Calculated properties

HSE06 predicts that the (100) facet of palladium silver fluoride PdAgF$_{4}$ (C2/m, #12) (film thickness 14.3 Å) (remark: doubtful: it includes the strain energy of another functional's geometry) has a γ$_{surf}$ of 0.04 J m⁻².
r2SCAN gives the Ge$_{\mathrm{Al}}$ defect in yttrium aluminum nitride Y$_{3}$AlN (Pm$\bar{3}$m, #221) (site fraction 1/7) a substitutional energy of -0.40 eV.
r²SCAN+D3(BJ) predicts that the hafnium platinum sulfide HfPt$_{2}$S$_{6}$ (R$\bar{3}$, #148) has an average electron effective mass of 1.06 m₀.
HSE06 predicts that the (10$\bar{1}$0) facet of Mg$_{4}$Rh$_{2}$Ag$_{3}$ intermetallic (P$\bar{3}$m1, #164) (film thickness 7.7 Å) has a computed VBM–CBM gap of 0.00 eV.
HISS+SOC gives the Te (010) surface (P2$_{1}$2$_{1}$2$_{1}$, #19) (film thickness 12.7 Å) an ionization energy of 4.90 eV. As measured, Te (P3121) has an ionisation energy of 4.9 eV (photoemission threshold).
PBEsol predicts that the (101) facet of La$_{9}$Ga$_{4}$ intermetallic (I4/m, #87) (film thickness 4.7 Å) has a vacuum work function of 2.83 eV.
PET-OMat-S (machine-learned potential) gives ZrAuGa intermetallic (P6$_{3}$mc, #186) a modulus of rigidity (Hill average) of 57.38 GPa, a polycrystalline Young's modulus (Hill) of 148.1 GPa, an elastic constant C$_{11}$ of 211.9 GPa, an elastic constant C$_{12}$ of 105.6 GPa, an elastic constant C$_{13}$ of 72.44 GPa and an elastic constant C$_{33}$ of 156.6 GPa.
PBEsol gives the Ni$_{\mathrm{V}}^{0}$ defect in vanadium nickel selenide VNi$_{3}$Se$_{4}$ (P$\bar{4}$3m, #215) (32-atom simulation cell) an electronic DOS in a window of about ±0.4 eV centered on the Fermi energy of 0.839 states/eV per atom.
HSE06 gives a (001)-oriented slab of europium chromium oxide EuCrO$_{3}$ (film thickness ~8 Å) (remark: not the ground state) an ionization energy of 5.64 eV.
PBEsol predicts that a (110)-oriented slab of Sc$_{5}$GeS$_{4}$ (~12 Å slab cut parallel to {210} of the cubic parent structure, with Lu occupying the outermost Sc sites) has a mean NN distance of 2.530 angstrom, an out-of-plane distance between the outermost atoms of 10.87 angstrom and a substituent–host nearest-neighbor distance in the film of 2.477 angstrom.
AM05 gives the Mo$_{\mathrm{Cr}}$ defect in hafnium chromium arsenide HfCrAs (P31m, #157) (site fraction 1/9) (remark: doubtful: it includes the strain energy of another functional's geometry) a substitutional energy of -0.15 eV.
PBEsol gives the P$_{\mathrm{Sb}}$ defect in RbSbF$_{3}$Br (P$\bar{1}$, #2) (site fraction 1/6) a computed largest spacing between adjacent energy levels near the Fermi level of 3.631 eV and a computed occupied-unoccupied gap of 3.631 eV.
HSE12s gives the Al$_{\mathrm{Co}}$ defect (site 6 of 7) in Co$_{7}$Pd$_{2}$Ni$_{5}$ intermetallic (P3m1, #156) (14.3% Al-doped) (remark: doubtful: the run may have ended in a false, metastable or unconverged electronic or spin state) an electronic DOS in a window of about ±0.4 eV centered on the Fermi energy of 0.313 states/eV per atom, a spin polarisation in the vicinity of the Fermi level of -25.56 %, a total spin magnetic moment of the cell of 17.44 μB and a largest atomic spin magnetic moment of 2.308 μB.
PBEsol gives Ge$_{4}$Se$_{5}$O$_{3}$ (P1, #1) a heat of formation of -0.67 eV/atom.
PBEsol gives the cesium rubidium gold oxide CsRb$_{3}$Au$_{4}$O$_{4}$ (Imm2, #44) a v$_{t}$ (polycrystal) of 1.284 km/s and a Debye temperature Θ$_{D}$ from the average sound velocity of 147.9 K.
r2SCAN predicts that the Sn$_{\mathrm{Al}}$ defect (12-fold site) in Mn$_{2}$CoAl$_{3}$ intermetallic (P4/mmm, #123) (site fraction 1/12) has an electronic DOS in a window of about ±0.4 eV centered on the Fermi energy of 0.438 states/eV per atom, a spin polarisation in the vicinity of the Fermi level of -20.64 %, a total spin magnetic moment of the cell of 21.02 μB and a largest atomic spin magnetic moment of 2.979 μB.